Task: estimate the PBE0-D3(BJ) result for the gas-phase reaction Rh(MeCp)(chd) + H2 → RhH(chd) + MeCpH (chd: 1,3-cyclohexadiene).
Answer: imaginary frequency of the transition state (absolute value) 1049 cm^-1, breaking H-H bond length in the transition state 1.219 Å, Rh···C separation in the TS structure for the bond undergoing scission 2.627 Å, C-H distance of the forming bond at the TS 1.464 Å and Rh-H distance of the forming bond at the TS 1.620 Å

Q: What does PBE0-D3(BJ) give for the gas-phase reaction SeEt2 → SeHEt + C2H4?
A: The imaginary frequency of the transition state (absolute value) is 856 cm^-1, the C···H separation in the TS structure for the bond undergoing scission is 1.321 Å, the Se···C separation in the TS structure for the bond undergoing scission is 2.681 Å and the Se-H distance of the forming bond at the TS is 1.779 Å.

Q: What does PBE0-D3(BJ) give for the gas-phase reaction CH3NHCH2CH2N(CH3)CH3 → CH3N(CH3)CH2CH2NCH2 + H2?
A: The imaginary frequency of the transition state (magnitude) is 1178 cm^-1, the TS C···H distance (bond cleavage) is 1.563 Å, the TS N···H distance (bond cleavage) is 2.295 Å and the forming H–H bond length in the transition state is 1.122 Å.

Task: estimate the PBE0-D3(BJ) result for the gas-phase reaction Ti(vinyl)(OMe)3 → TiH(OMe)3 + C2H2.
Answer: imaginary frequency of the transition state (absolute value) 262 cm^-1, C···H separation in the TS structure for the bond undergoing scission 1.915 Å, Ti···C separation in the TS structure for the bond undergoing scission 2.412 Å and Ti-H distance of the forming bond at the TS 1.726 Å

Task: estimate the ωB97M-V result for the gas-phase reaction Zr(nPr)4 → ZrH(nPr)3 + propene.
Answer: imaginary frequency of the transition state (absolute value) 209 cm^-1, C···H separation in the TS structure for the bond undergoing scission 1.927 Å, Zr···C separation in the TS structure for the bond undergoing scission 2.502 Å and Zr-H distance of the forming bond at the TS 1.881 Å

Task: estimate the PBE0-D3(BJ) result for the gas-phase reaction V(OiPr)4 + NH3 → V(NH2)(OiPr)3 + iPrOH.
Answer: imaginary frequency of the transition state (absolute value) 969 cm^-1, N···H separation in the TS structure for the bond undergoing scission 1.296 Å, V···O separation in the TS structure for the bond undergoing scission 2.150 Å, O-H distance of the forming bond at the TS 1.170 Å and V-N distance of the forming bond at the TS 2.063 Å

Q: What does PBE0-D3(BJ) give for the gas-phase reaction V(NEtMe)4 → VH(NEtMe)3 + MeN=CHMe?
A: The imaginary frequency of the transition state (absolute value) is 226 cm^-1, the C···H separation in the TS structure for the bond undergoing scission is 1.869 Å, the V···N separation in the TS structure for the bond undergoing scission is 2.424 Å and the V-H distance of the forming bond at the TS is 1.725 Å.

Task: estimate the PBE0-D3(BJ) result for the gas-phase reaction La(OEt)3 + NH3 → La(NH2)(OEt)2 + EtOH.
Answer: imaginary frequency of the transition state (absolute value) 153 cm^-1, N···H separation in the TS structure for the bond undergoing scission 1.533 Å, La···O separation in the TS structure for the bond undergoing scission 2.523 Å, O-H distance of the forming bond at the TS 1.072 Å and La-N distance of the forming bond at the TS 2.453 Å

Task: estimate the PBE0-D3(BJ) result for the gas-phase reaction SiMe2Cl2 + NH3 → SiMe2Cl(NH2) + HCl.
Answer: imaginary frequency of the transition state (absolute value) 131 cm^-1, N···H separation in the TS structure for the bond undergoing scission 1.072 Å, Si···Cl separation in the TS structure for the bond undergoing scission 2.903 Å, Cl-H distance of the forming bond at the TS 1.887 Å and Si-N distance of the forming bond at the TS 1.862 Å

Q: What does ωB97M-V give for the gas-phase reaction Pb(OtBu)4 → Pb(OH)(OtBu)3 + Me2C=CH2?
A: The imaginary frequency of the transition state (absolute value) is 1561 cm^-1, the C···H separation in the TS structure for the bond undergoing scission is 1.295 Å, the O···C separation in the TS structure for the bond undergoing scission is 2.118 Å and the O-H distance of the forming bond at the TS is 1.341 Å.

Q: What does PBE0-D3(BJ) give for the gas-phase reaction AlCl2(OiPr) → AlCl2(OH) + propene?
A: The imaginary frequency of the transition state (absolute value) is 1578 cm^-1, the C···H separation in the TS structure for the bond undergoing scission is 1.282 Å, the O···C separation in the TS structure for the bond undergoing scission is 2.078 Å and the O-H distance of the forming bond at the TS is 1.379 Å.

Task: estimate the PBE0-D3(BJ) result for the gas-phase reaction TaCl4(OMe) → TaHCl4 + HCHO.
Answer: imaginary frequency of the transition state (absolute value) 338 cm^-1, C···H separation in the TS structure for the bond undergoing scission 2.151 Å, Ta···O separation in the TS structure for the bond undergoing scission 2.291 Å and Ta-H distance of the forming bond at the TS 1.785 Å

Task: estimate the PBE0-D3(BJ) result for the gas-phase reaction SiMe2Cl2 + H2O → SiMeCl2(OH) + CH4.
Answer: imaginary frequency of the transition state (absolute value) 1174 cm^-1, O···H separation in the TS structure for the bond undergoing scission 1.280 Å, Si···C separation in the TS structure for the bond undergoing scission 2.173 Å, C-H distance of the forming bond at the TS 1.311 Å and Si-O distance of the forming bond at the TS 1.847 Å

Q: What does PBE0-D3(BJ) give for the gas-phase reaction ZnHBr → Zn + HBr?
A: The imaginary frequency of the transition state (absolute value) is 924 cm^-1, the Zn···H separation in the TS structure for the bond undergoing scission is 1.594 Å, the Zn···Br separation in the TS structure for the bond undergoing scission is 2.554 Å and the Br-H distance of the forming bond at the TS is 2.087 Å.

Q: What does PBE0-D3(BJ) give for the gas-phase reaction GeH3(NEtMe) → GeH4 + MeN=CHMe?
A: The imaginary frequency of the transition state (absolute value) is 939 cm^-1, the C···H separation in the TS structure for the bond undergoing scission is 2.015 Å, the Ge···N separation in the TS structure for the bond undergoing scission is 1.962 Å and the Ge-H distance of the forming bond at the TS is 1.946 Å.

Task: estimate the PBE0-D3(BJ) result for the gas-phase reaction Al(NMe2)3 + H2O → Al(NMe2)2(OH) + HNMe2.
Answer: imaginary frequency of the transition state (absolute value) 388 cm^-1, O···H separation in the TS structure for the bond undergoing scission 1.079 Å, Al···N separation in the TS structure for the bond undergoing scission 1.897 Å, N-H distance of the forming bond at the TS 1.540 Å and Al-O distance of the forming bond at the TS 1.956 Å

Task: estimate the PBE0-D3(BJ) result for the gas-phase reaction BiH2(NEtMe) → BiH3 + MeN=CHMe.
Answer: imaginary frequency of the transition state (absolute value) 1288 cm^-1, C···H separation in the TS structure for the bond undergoing scission 1.397 Å, Bi···N separation in the TS structure for the bond undergoing scission 2.485 Å and Bi-H distance of the forming bond at the TS 2.015 Å

Task: estimate the PBE0-D3(BJ) result for the gas-phase reaction TiH4 + NH3 → TiH3(NH2) + H2.
Answer: imaginary frequency of the transition state (absolute value) 1272 cm^-1, N···H separation in the TS structure for the bond undergoing scission 1.310 Å, Ti···H separation in the TS structure for the bond undergoing scission 1.833 Å, forming H-H bond length in the transition state 1.080 Å and Ti-N distance of the forming bond at the TS 2.011 Å

Q: What does PBE0-D3(BJ) give for the gas-phase reaction BH2(NEtMe) → BH + HNEtMe?
A: The imaginary frequency of the transition state (absolute value) is 1417 cm^-1, the B···H separation in the TS structure for the bond undergoing scission is 1.463 Å, the B···N separation in the TS structure for the bond undergoing scission is 1.520 Å and the N-H distance of the forming bond at the TS is 1.180 Å.

Task: estimate the PBE0-D3(BJ) result for the gas-phase reaction SiMe(NMe2)3 + H2O → Si(NMe2)3(OH) + CH4.
Answer: imaginary frequency of the transition state (absolute value) 1201 cm^-1, O···H separation in the TS structure for the bond undergoing scission 1.171 Å, Si···C separation in the TS structure for the bond undergoing scission 2.244 Å, C-H distance of the forming bond at the TS 1.401 Å and Si-O distance of the forming bond at the TS 1.930 Å

Q: What does PBE0-D3(BJ) give for the gas-phase reaction Te(NiPr2)2 → TeH(NiPr2) + iPrN=CMe2?
A: The imaginary frequency of the transition state (absolute value) is 206 cm^-1, the C···H separation in the TS structure for the bond undergoing scission is 1.306 Å, the Te···N separation in the TS structure for the bond undergoing scission is 2.659 Å and the Te-H distance of the forming bond at the TS is 1.964 Å.

Task: estimate the PBE0-D3(BJ) result for the gas-phase reaction Sn(iBu)4 → SnH(iBu)3 + Me2C=CH2.
Answer: imaginary frequency of the transition state (absolute value) 762 cm^-1, C···H separation in the TS structure for the bond undergoing scission 1.819 Å, Sn···C separation in the TS structure for the bond undergoing scission 2.461 Å and Sn-H distance of the forming bond at the TS 1.947 Å

Task: estimate the PBE0-D3(BJ) result for the gas-phase reaction SnCl2 + HF → SnFCl + HCl.
Answer: imaginary frequency of the transition state (absolute value) 193 cm^-1, F···H separation in the TS structure for the bond undergoing scission 1.426 Å, Sn···Cl separation in the TS structure for the bond undergoing scission 2.814 Å, Cl-H distance of the forming bond at the TS 1.382 Å and Sn-F distance of the forming bond at the TS 2.059 Å

Q: What does PBE0-D3(BJ) give for the gas-phase reaction WOF4 + H2 → W(O)HF3 + HF?
A: The imaginary frequency of the transition state (absolute value) is 998 cm^-1, the breaking H-H bond length in the transition state is 0.985 Å, the W···F separation in the TS structure for the bond undergoing scission is 2.145 Å, the F-H distance of the forming bond at the TS is 1.223 Å and the W-H distance of the forming bond at the TS is 1.912 Å.